crystal	symmetry	system	method	result
Y2InSc4Sb7	R-3m	at 4.5 GPa	r2SCAN	density of states within about 0.4 eV of the Fermi level 0.263 states/eV per atom
Rh6CoCuGa8	I4/mmm	-	r2SCAN	density of states within about 0.4 eV of the Fermi level 0.352 states/eV per atom; spin polarisation near the Fermi level -3.59 %; largest spin moment on one atom 1.123 μB
Pd4FeTa	Cmmm	-	r2SCAN	density of states within about 0.4 eV of the Fermi level 0.573 states/eV per atom; largest spin moment on one atom 2.826 μB
Cu2STe	R3m	at 3 GPa	MS1	density of states within about 0.4 eV of the Fermi level 0.672 states/eV per atom
BiHfCa2O6	P2_1/c	-	mBEEF	density of states within about 0.4 eV of the Fermi level 0.218 states/eV per atom
W3TaS2Se6	P-6m2	-	GFN1-xTB (tight binding)	density of states within about 0.4 eV of the Fermi level 0.263 states/eV per atom
WV2ZrN2	I-4m2	-	r2SCAN+SOC	density of states within about 0.4 eV of the Fermi level 0.473 states/eV per atom
MoNbC2	P-6m2	-	OFR2	density of states within about 0.4 eV of the Fermi level 0.529 states/eV per atom